{"compound": "tetragonal Sr₃Pd₂", "space_group": "I4/mmm", "method": "G0W0 from r2SCAN", "lifetime of electrons at 2 eV by G0W0 [fs]": 4.1, "inelastic mean free path of electrons at 2 eV by G0W0 [nm]": 1.5, "inelastic mean free path of electrons at 5 eV by G0W0 [nm]": 0.5, "lifetime of holes at 2 eV by G0W0 [fs]": 11.4, "inelastic mean free path of holes at 2 eV by G0W0 [nm]": 2.6}
{"compound": "orthorhombic ZrMoGe", "space_group": "Pnma", "method": "G0W0 from r2SCAN", "lifetime of electrons at 2 eV by G0W0 [fs]": 7.9, "inelastic mean free path of electrons at 2 eV by G0W0 [nm]": 1.9, "inelastic mean free path of electrons at 5 eV by G0W0 [nm]": 0.6, "lifetime of holes at 2 eV by G0W0 [fs]": 10.4, "inelastic mean free path of holes at 2 eV by G0W0 [nm]": 1.9}
{"compound": "C40 tantalum disilicide", "space_group": "P6₄22", "method": "G0W0 from r2SCAN", "lifetime of electrons at 2 eV by G0W0 [fs]": 16.4, "inelastic mean free path of electrons at 2 eV by G0W0 [nm]": 5.4, "inelastic mean free path of electrons at 5 eV by G0W0 [nm]": 1.3, "lifetime of holes at 2 eV by G0W0 [fs]": 14.2, "inelastic mean free path of holes at 2 eV by G0W0 [nm]": 4.5}
{"compound": "tetragonal In₄GeBi₂Te", "space_group": "I-42m", "method": "G0W0 from r2SCAN", "remark": "a lower bound", "lifetime of electrons at 2 eV by G0W0 [fs]": 32.9, "inelastic mean free path of electrons at 2 eV by G0W0 [nm]": 15.1}
{"compound": "Y2TiNi3", "space_group": "R-3m", "method": "G0W0 from r2SCAN", "lifetime of electrons at 2 eV by G0W0 [fs]": 3.6, "inelastic mean free path of electrons at 2 eV by G0W0 [nm]": 0.9, "inelastic mean free path of electrons at 5 eV by G0W0 [nm]": 0.5, "lifetime of holes at 2 eV by G0W0 [fs]": 5.4, "inelastic mean free path of holes at 2 eV by G0W0 [nm]": 0.8}
{"compound": "orthorhombic Sr₄GaSi₃", "space_group": "Pmm2", "method": "G0W0 from r2SCAN", "lifetime of electrons at 2 eV by G0W0 [fs]": 4.2, "inelastic mean free path of electrons at 2 eV by G0W0 [nm]": 1.77, "inelastic mean free path of electrons at 5 eV by G0W0 [nm]": 0.7, "lifetime of holes at 2 eV by G0W0 [fs]": 3.2, "inelastic mean free path of holes at 2 eV by G0W0 [nm]": 1.0}
{"compound": "orthorhombic Li₃AgGe", "space_group": "Cmcm", "method": "G0W0 from r2SCAN", "lifetime of electrons at 2 eV by G0W0 [fs]": 5.6, "inelastic mean free path of electrons at 2 eV by G0W0 [nm]": 4.0, "inelastic mean free path of electrons at 5 eV by G0W0 [nm]": 1.7, "lifetime of holes at 2 eV by G0W0 [fs]": 2.9, "inelastic mean free path of holes at 2 eV by G0W0 [nm]": 1.6}
{"compound": "hexagonal PdAgTl", "space_group": "P6₃/mmc", "method": "G0W0 from r2SCAN", "lifetime of electrons at 2 eV by G0W0 [fs]": 14.4, "inelastic mean free path of electrons at 2 eV by G0W0 [nm]": 16.9, "inelastic mean free path of electrons at 5 eV by G0W0 [nm]": 3.4, "lifetime of holes at 2 eV by G0W0 [fs]": 14.4, "inelastic mean free path of holes at 2 eV by G0W0 [nm]": 2.5}